Computed values

## ordered Hg$_{0.5}$Zn$_{0.5}$O (R$\bar{3}$m), (10$\bar{1}$0) facet, film 5.5 angstroms in thickness
HSE03 results
calculated bandgap: 0.91 eV